First-principles data

1. MnBr2 [P-3m1]: r2SCAN+SOC magneto-crystalline anisotropy energy density K_MCA -0.30 MJ/m³, E_MCA -0.15 meV per magnetic atom